Computed values

PET-OMat-S (machine-learned potential) predicts that Ga6As3PSb2 [P1] has a ΔH$_{mix}$ relative to Ga$_{3}$As$_{2}$Sb (Imm2) and Ga$_{3}$P$_{2}$Sb (Imm2) of 1.624 meV atom⁻¹.